Calculated properties

formula & symmetry & method & remark & result \\
\hline
Mg$_{14}$CoCrO$_{16}$ & #123 & r²SCAN+U & - & current spin polarization 57 % \\
ScRhGe & P-62m & r²SCAN & - & interband imaginary permittivity ε″ at 3 eV 18; interband imaginary permittivity ε″ at 5 eV 8.4 \\
HfCoRhCu & #47 & r²SCAN & metallic, and in good metals electrons carry most of the heat & ratio of bulk modulus to shear modulus 2.03; longitudinal acoustic velocity 5.04 km/s; transverse acoustic velocity 2.75 km/s; mean sound velocity v$_m$ 3.06 km/s; Debye temperature 380 K; minimum phonon thermal conductivity 1.0 W/(m·K) \\
Ba$_3$Ga$_8$Sn$_3$ & #12 & r²SCAN & - & calculated electronic band gap E$_g$ with SOC included 0.00 eV \\